Simulation summary

## Ba3Ta2CrO9 [C2/m]
r²SCAN results
highest spin magnetic moment among all atomic sites: 3.640 μB

## KMnCl3 [Pm-3m]
SCAN+rVV10 results
highest spin magnetic moment among all atomic sites: 4.469 μB
measured: KMnCl3 (orthorhombic, Pnma): ordered moment 3.78 μB (for Mn, 1.4 K)